Computed values

formula	space group	system	theory	remark	heat of formation [eV atom⁻¹]
GaIn3O6	R3, no. 146	-	r2SCAN	doubtful: it includes the strain energy of another functional's geometry	-1.90
Bi2FeSe4	R-3m, no. 166	atomically thin sheet, 1 layer	MACE-MPA-0 (machine-learned potential)	doubtful: it includes the strain energy of another functional's geometry	-0.22
CuBa2O3	Immm, no. 71	-	PBE+D3(BJ)	doubtful: it includes the strain energy of another functional's geometry	-2.01
TiZrSrBaO6	Pmm2, no. 25	-	SevenNet-0 (machine-learned potential)	-	-3.19